Simulation summary

1. GeZr2O6 (space group Cm): SevenNet-l3i5 (machine-learned potential) bulk modulus K 139 GPa
2. Mo₄B₂SnGe (space group P-6m2): PET-MAD-S 1.6 (machine-learned potential) bulk modulus K 185 GPa
3. Sr₆ZrO₈ (space group Fm-3m): rigid-ion Morse (force field) bulk modulus K 71 GPa
4. ScNiRh₂B₂ (space group Cccm): PBEsol bulk modulus K 233 GPa
5. Nb₃CuN (space group Pm-3m): PBEsol bulk modulus K 223 GPa
6. MgCd₃S₃Se (space group Cm): PBEsol bulk modulus K 57 GPa
7. BAl₃N₂As₂ (space group Cm): PBEsol bulk modulus K 123 GPa
8. BaCdCu₂P₂ (space group P-3m1): PBEsol bulk modulus K 84 GPa